Computed values

La4SbTe2S (P2/m) / r2SCAN+rVV10 / interband contribution to ε2 at 0.5 eV 45 / interband contribution to ε2 at 0.75 eV 23 / interband contribution to ε2 at 1 eV 11 / interband contribution to ε2 at 1.25 eV 5.1 / interband contribution to ε2 at 1.5 eV 3.2 / interband contribution to ε2 at 2 eV 3.6
CuAuGa2Te4 (I-4) / r2SCAN+rVV10 / modulus of rigidity (G) 24.2 GPa / Young's modulus of elasticity 63.6 GPa / Poisson's coefficient ν 0.32 / volumetric mass density 6.70 g/cm3 / bulk modulus under hydrostatic loading 57.4 GPa / universal anisotropy index A^U 0.74